DFT (r2SCAN) predicts that a Ga atom (bonded to 4 O; 2.99 Å from the defect) at interstitial H (charge +1; as a hydroxyl; nearest metals Ga at 2.5 Å, Zn at 2.5 Å, Zn at 2.7 Å, Ga at 2.8 Å and Ga at 3.0 Å) in amorphous InGaZnO4 (remark: such values missed their lab check; a learned potential made the glass; includes a lasting rearrangement of the glass) has a ⁷¹Ga quadrupolar coupling constant C_Q of 18.0 MHz and an asymmetry η_Q of the quadrupole coupling tensor of 0.47.